DFT results

formula  system  functional  remark  singlet–triplet electronic energy gap (ES − ET) [eV]
gaseous AlS⁺  triplet, cation of: aluminium monosulfide  r2SCAN-D4//ωB97X-D3(BJ)  the singlet is spin-contaminated, so the true gap is probably about twice this  0.10
gaseous RhBr4⁻  triplet, anion of: rhodium tetrabromide  B2GP-PLYP-D3(BJ)//ωB97X-D3(BJ)  a ground state's spin is unsure  -0.02
gaseous MoClBr2⁺  triplet, cation of: dibromochloromolybdenum  PBE0-D3(BJ)//ωB97X-D3(BJ)  the singlet is spin-contaminated, so the true gap is probably about twice this  0.28
gaseous NbMe4⁻  triplet, anion of: tetramethylniobium  PBE0-D3(BJ)//ωB97X-D3(BJ)  the singlet is spin-contaminated, so the true gap is probably about twice this  0.36
gaseous ZrHCl  name: chlorohydridozirconium  ωB97M-V//ωB97X-D3(BJ)  the singlet is spin-contaminated, so the true gap is probably about twice this  0.10
gaseous MoCp(OMe)2⁻  triplet, anion of: (cyclopentadienyl)dimethoxomolybdenum  PBE0-D3(BJ)//ωB97X-D3(BJ)  -  0.19
gaseous TaClBr2  name: dibromochlorotantalum  PBE0-D3(BJ)//ωB97X-D3(BJ)  the singlet is spin-contaminated, so the true gap may differ much; a ground state's spin is unsure  0.10
gaseous Ni(O2CH)⁻  triplet, anion of: (formato)nickel  r2SCAN-D4//ωB97X-D3(BJ)  the singlet is spin-contaminated, so the true gap is probably about twice this; a ground state's spin is unsure  0.22
gaseous Ti(NH2)(NMe2)2⁻  triplet, anion of: amidobis(dimethylamido)titanium  B2GP-PLYP-D3(BJ)//ωB97X-D3(BJ)  the singlet is spin-contaminated, so the true gap may differ much; a ground state's spin is unsure; the ion is at best metastable  0.16
gaseous OsCp⁻  triplet, anion of: (cyclopentadienyl)osmium  PBE0-D3(BJ)//ωB97X-D3(BJ)  the singlet is spin-contaminated, so the true gap is probably about twice this; a ground state's spin is unsure  0.12
gaseous ZrEtCl  name: chloro(ethyl)zirconium  PBE0-D3(BJ)//ωB97X-D3(BJ)  the singlet is spin-contaminated, so the true gap may differ much; a ground state's spin is unsure  0.17
gaseous CuF(dmap)⁺  triplet, cation of: (1-dimethylamino-2-propoxo)fluorocopper  ωB97M-V//ωB97X-D3(BJ)  the singlet is spin-contaminated, so the true gap is probably about twice this; a ground state's spin is unsure; the ion is at best metastable  0.05
gaseous Zr(NMe2)⁻  triplet, anion of: (dimethylamido)zirconium  r2SCAN-D4//ωB97X-D3(BJ)  the singlet is spin-contaminated, so the true gap is probably about twice this  0.20
gaseous NHBr⁻  triplet, in loosely held pieces, anion of: bromohydridonitrogen  B2GP-PLYP-D3(BJ)//ωB97X-D3(BJ)  -  0.23
gaseous OsH⁻  triplet, anion of: osmium monohydride  B2GP-PLYP-D3(BJ)//ωB97X-D3(BJ)  the singlet is spin-contaminated, so the true gap is probably about twice this; a ground state's spin is unsure; spin-contaminated  0.28
gaseous MoO2(acac)⁻  triplet, anion of: (acetylacetonato)dioxomolybdenum  ωB97M-V//ωB97X-D3(BJ)  the singlet is spin-contaminated, so the true gap is probably about twice this; a ground state's spin is unsure  0.03
gaseous PtO(OH)⁻  triplet, anion of: hydroxooxoplatinum  PBE0-D3(BJ)//ωB97X-D3(BJ)  the singlet is spin-contaminated, so the true gap is probably about twice this  0.29
gaseous IrI2⁺  triplet, cation of: iridium diiodide  B2GP-PLYP-D3(BJ)//ωB97X-D3(BJ)  the singlet is spin-contaminated, so the true gap is probably about twice this; a ground state's spin is unsure  0.04
gaseous Cu(OMe)2⁺  triplet, cation of: dimethoxocopper  ωB97M-V//ωB97X-D3(BJ)  the singlet is spin-contaminated, so the true gap is probably about twice this; a ground state's spin is unsure  0.03
gaseous Mo(NtBu)H⁻  triplet, anion of: (tert-butylimido)hydridomolybdenum  ωB97M-V//ωB97X-D3(BJ)  the singlet is spin-contaminated, so the true gap is probably about twice this; a ground state's spin is unsure  0.41
gaseous RhF2⁻  triplet, anion of: rhodium difluoride  ωB97M-V//ωB97X-D3(BJ)  the singlet is spin-contaminated, so the true gap is probably about twice this  0.43
gaseous Re(O)H  name: hydridooxorhenium  B2GP-PLYP-D3(BJ)//ωB97X-D3(BJ)  the singlet is spin-contaminated, so the true gap is probably about twice this; a ground state's spin is unsure  0.27
gaseous ReO(OH)  name: hydroxooxorhenium  B2GP-PLYP-D3(BJ)//ωB97X-D3(BJ)  the singlet is spin-contaminated, so the true gap is probably about twice this  0.29
gaseous SiI⁻  triplet, anion of: iodosilylidyne radical  B2GP-PLYP-D3(BJ)//ωB97X-D3(BJ)  the singlet is spin-contaminated, so the true gap is probably about twice this  0.24